Calculated properties

We ran r2SCAN+SOC on Ba₂CuZn (R3m, rhombohedral) and found that its N(E) within ~0.2 eV of EF is 0.867 states/eV per atom and its mean carrier speed at the Fermi energy is 3.715 10⁵ m/s.
We ran HSE06 on Y₄SeS₂ (R-3m, rhombohedral) and found that its N(E) within ~0.2 eV of EF is 0.379 states/eV per atom.